Computed values

PBEsol on HSE06 bands + spin-orbit coupling gives AlBP<sub>2</sub> [No. 115] (remark: doubtful) a hole mobility at 300 K (along c) of 387.8 cm²/(V s). PBEsol on HSE06 bands + spin-orbit coupling gives GaInN<sub>2</sub> [No. 156] (remark: doubtful) a hole mobility at 300 K (along c) of 33.37 cm²/(V s). PBEsol on HSE06 bands + spin-orbit coupling gives GeSiC2 [P-4m2] (remark: doubtful) a hole mobility at 300 K (along c) of 375.4 cm²/(V s), a hole mobility at 300 K (in the strained plane, on average) of 379.7 cm²/(V s) and a hole mobility at 300 K (normal to the strained plane) of 384.0 cm²/(V s). In experiments on BP (sphalerite, F-43m) at ambient pressure, the hole mobility is 70 cm²/(V s) (300 K, low-temperature form). PBEsol on HSE06 bands + spin-orbit coupling gives wurtzite boron phosphide [No. 186] (pressure: 2 GPa) a hole mobility at 300 K (along c) of 1652 cm²/(V s). PBEsol on HSE06 bands + spin-orbit coupling predicts that B<sub>2</sub>NP [No. 156] has a hole mobility at 300 K (along c) of 292.9 cm²/(V s).